Simulation summary

1. TlAg2UCl8 (P-1): HSE06 largest magnitude of the magnetisation integrated over one U-centred atomic sphere 1.07 μB
2. Nb6SI9 (P-1): HSE06 largest magnitude of the magnetisation integrated over one Nb-centred atomic sphere 0.64 μB